Computed values

## α-cristobalite SiO2(101) with 4.9 single silanols per nm², reaction O-H* + NbCl5 → O-NbCl4* + HCl (first ligand exchange), 1.63 nm² cell
r²SCAN+rVV10 results
change in outward dipole moment per cell from the pre-reaction to the post-reaction surface (any gaseous product removed): 0.00 e Å